r²SCANh gives InBiO4 (P2/c) a volume of 13 Å3/atom. r²SCANh gives VSr2N3 (C2/c) a theoretical band gap of 2.5 eV. DFT (r2SCAN) predicts that Tl4V2O7 (P-3m1) has a high-frequency dielectric constant ε_∞ (r2SCAN) of 5.19. DFT (r2SCAN) predicts that TiNi2Si (P6_3/mmc) has an E_form of -0.7 eV atom⁻¹. DFT (r2SCAN) predicts that the (110) Ga9Ru3La2 surface (Cmcm) has a work function of 4.3 eV. RPBE predicts that Mo3Ta2 (I4/mmm) has a ΔE_H (RPBE) of -0.72 eV. DFT (r2SCAN) gives the (10-10) Al12Sr7RaO24Se2 surface (R3m) a surface formation energy of 1.3 J m-2. DFT (r2SCAN) predicts that zinc-blende beryllium sulfide has a G-modulus of 70 GPa and an E of 169 GPa. DFT (r2SCAN) predicts that the (102) Cu2LaGe2 surface (I4/mmm) has a surface formation energy of 1.2 J m-2. DFT (r2SCAN) gives the (110) Ru5Si3 surface (Pbam) a surface formation energy of 2.3 J m-2. RPBE gives the (101) NiHoGe surface (Pnma) a RPBE E_ad(OH) of -1.58 eV, a ΔE_Cl (RPBE) of -2.30 eV and a DFT-RPBE adsorption energy of atomic chlorine minus that of OH of -0.719 eV. r²SCAN+rVV10 predicts that Hf5NaTe10 (P-1) has a magnetic moment per atom of 0.0 Bohr magnetons per atom. r²SCAN+rVV10 predicts that Pt4La3Ca3 (R-3) has a volume of 26 Å3/atom. r²SCAN+rVV10 predicts that neutral V_S in CdBa2S3 (Pnma) (under sulfur-rich conditions) has a defect formation enthalpy ΔH_f of 3.3 eV. DFT (LDA) gives Y5Ca (Cm) a bulk modulus K of 39 GPa. DFT (r2SCAN) predicts that the (012) surface of Ho2NiSi3 (Fmmm) (no spin) has a surface formation energy of 1.4 J m-2. DFT (r2SCAN) predicts that ZrMoN2 (P-6m2) has a magnetic moment per atom of 0.0 Bohr magnetons per atom. DFT (r2SCAN) gives Rb3C2O6 (Pnnm) a ρ_calc of 2.92 g/cm³, a decomposition energy (negative if stable) of 44 meV/atom, an energy of cohesion of 4.82 eV atom⁻¹ and a density of states at the Fermi level of 0.86 per eV per atom. PBEsol+DMFT at 600 K with U = 6 eV, paramagnetic predicts that Ru2Lu2O7 (Fd-3m) (u: 6.0, double counting: following, kelvin: 600) has a PM-state E_gap (DMFT) of 0.0 eV, a max. long-lived local moment m_z (DMFT, PM phase) of 1.74 μB and a largest DMFT instantaneous on-site magnetic moment (z component) of 2.11 μB. DD-RSH-CAM, as a correction to r²SCAN gives the (01-2) surface of Sc4Ti3O12 (P-1) a DD-RSH-CAM ionization potential of 8.38 eV and an EA (DD-RSH-CAM) of 2.85 eV. the study of doping limits (r²SCAN, against HSE06's band edges) gives Au3Ho3Sb4 (I-43d) an n-type doping limit (E_CBM − E_F) of -0.11 eV and a VBM-referenced Fermi energy at the hole-doping limit of -0.29 eV. the study of adsorption in the RPA (on RPBE's orbitals and r²SCAN's structures) predicts that the (0001) VTiO3 surface (R-3) (sites: 1) has a ΔE_H* (RPA) of -0.22 eV, a ΔE_N* (RPA) of 0.05 eV and an adsorption energy difference (H minus N) in the random phase approximation of -0.28 eV. r²SCAN+rVV10 predicts that SnBiO2Br (I4mm) has a ρ_calc of 7.36 g/cm³ and an energy of cohesion of 3.98 eV atom⁻¹. DFT (r2SCAN) gives the (130) Ti2Ge3 surface (Cmce) a work function of 4.5 eV.